Formula	System	Method	Remark	Nearest-neighbor distance from the molecule's H to surface Al [Å]	z(Hf, precursor) − z(top heavy atom, undisturbed layer) [Å]	Bader net charge of the adsorbate [e]
bare amorphous Al$_2$O$_3$ surface	tetrakis(dimethylamido)hafnium adsorbed on a full inhibitor layer of aniline (bound by aniline → C6H6N* + H*; 2.7 per nm²), less one molecule per cell,, slab cell with a surface area of 1.11 nm²	r2SCAN+rVV10	one patch of a glass that a learned potential made	2.50	-0.8	0.01